Simulation summary

compound  case  method  remark  work of separation between the interfacial RuAl layer and the rest of the RuAl [J m⁻²]
coincidence interface of RuAl(110) with Ta-terminated WC-type TaN(0001)  surface cell ratio 6:10, misorientation 24.7°, ε1 = 1.6% and ε2 = -0.5% in TaN  r2SCAN+rVV10  not checked against measurements; an idealized interface  4.79